DFT results

P at the (21-31) twin boundary in hcp Ru, one solute atom per 0.93 nm² / r2SCAN (remark: not checked against measurements; the host has moments that may be an artifact) / free-surface segregation energy from a substitutional site in bulk Ru (negative if bound) (solute at its most stable site on either fracture surface): -3.35 eV